Crystal  Symmetry  System  Functional  Relative change in the (0001) interplanar spacing [%]
Zn<sub>2</sub>SnGeO<sub>6</sub>  R3, rhombohedral  (0001) plane strained biaxially by -1.5%  PBE  1.288